DFT results

With PBEsol0, we obtain for Ba2LaO6Ta (space group C2/m, No. 12) (under biaxial strain of -2% in the (001) plane) a calculated energy band gap of 5.65 eV.

Calculations on Cd2SeTe (space group P-4m2, No. 115) with PBE0@PBE yield a calculated energy band gap of 1.99 eV.

With LAK, we obtain for C5Ge3Pb2 (space group C2, No. 5) (with the lattice vectors of Pb2Si3C5) a calculated energy band gap of 1.98 eV.

With AM05, we obtain for N2NbTa (space group P3m1, No. 156) (under uniaxial strain of -1% in the [11-20] direction) a calculated energy band gap of 0.00 eV.